Crystal & System & Theory & Remark & Result \\
\hline
Ru (0001), bare & reaction Ru(dmpd)2 → C14H21Ru* + H* (by C-H scission; Ru(dmpd)2 = bis(2,4-dimethylpentadienyl)ruthenium) at a full inhibitor layer of butanethiol (bound by BuSH → C4H9S* + ½ H2; 5.7 per nm²), 1.57 nm² periodic slab model & r²SCAN+rVV10 & not checked against measurements; a surface atom is drawn up, over an unknown barrier; from a constrained structure, not a true saddle & transition-state energy (relative to the separated reactants) 5.80 eV; activation barrier (from the adsorbed state) 6.35 eV; shift of the transition-state energy by the inhibitor (inhibited less uninhibited surface, each at its best site) 9.45 eV \\
grain boundary diffusion of O along the Σ3(111)[1$\bar{1}$0] symmetric tilt boundary of fcc Cu & - & RPBE & the same calculation in r2SCAN missed its lab check & segregation energy from its most stable site in bulk Cu (negative if bound) -0.08 eV \\
amorphous In-Ga-Zn oxide (In:Ga:Zn = 2:1:1) & O atom (bonded to 1 In and 2 Ga; 3.10 Å from the defect) at an O vacancy (charge 0; the missing O was bonded to 2 In and 2 Zn; nearest metals In at 1.3 Å, In at 1.8 Å, Zn at 2.3 Å, Zn at 2.7 Å and Ga at 3.5 Å) & HSE06 on r²SCAN geometries & such values missed their lab check; a learned potential made the glass; includes a lasting rearrangement of the glass & quadrupole coupling C_Q of ¹⁷O 5.12 MHz \\
amorphous In-Zn oxide (In:Zn = 5:1) & In atom (neighbours O at 2.05, 2.12, 2.22 and 2.34 Å; nearest metal In at 3.24 Å; 3.77 Å from the defect) with the most spin in its sphere at an O vacancy holding one H (charge 0; as H on metal; the missing O was bonded to 3 In and 1 Zn; nearest metals Zn at 2.1 Å, In at 2.1 Å, In at 2.2 Å, In at 2.4 Å and In at 3.4 Å) & LAK on r²SCAN geometries & a learned potential made the glass; it may ionize in a larger cell; this form is never the stable one in HSE06 & net s spin on the atom (in its PAW sphere) 0.145 electrons; net p spin on the atom (in its PAW sphere) 0.097 electrons; net d spin on the atom (in its PAW sphere) -0.004 electrons \\